LDA on r2SCAN+rVV10 geometries run on slab model of the tetragonal Hf0.5Zr0.5O2 (101) surface (P42/nmc, free-standing, 6 cation layers), hkl referred to a 3.6×3.6×5.2 Å cell, Hf/Zr alternating planes, clean surfaces, 1 Ba substituting Hf and 1 O vacancy per 45 Å², dopants in cation layer 2 (remark: the same calculation in r2SCAN+rVV10 missed its lab check; the doped film is only metastable; includes the doped film's leaving its phase with the dopants in the middle) finished: segregation energy of Ba from the film's middle, negative if favorable = -0.475 eV per Ba
LDA on r2SCAN+rVV10 geometries run on free-standing ZrO2 slab (parent phase: polar orthorhombic Pca21, orientation: (001), cation layers: 6), polar axis ∥ c, per 1×2 cell of 53 Å²: 2 OH⁻ on the positive face, 2 H⁺ on the negative face, 1 Ba-for-Zr substitutions, 1 O vacancy, with Ba in the surface cation layer at the positive end of the polarization (remark: the same calculation in r2SCAN+rVV10 missed its lab check; includes a lasting rearrangement of the host) finished: segregation energy of Ba from the film's middle, negative if favorable = -1.992 eV per Ba
one-shot HSE06 on r2SCAN+rVV10 orbitals and geometries run on free-standing (001) slab of monoclinic (P21/c) HfO2 with 6 cation layers, 2×1, no adsorbates, 1 Ba_Hf + 1 V_O / 53 Å², dopants in the outermost cation layer (remark: the same calculation in r2SCAN+rVV10 missed its lab check; includes a lasting rearrangement of the host) finished: segregation energy of Ba from the film's middle, negative if favorable = -3.961 eV per Ba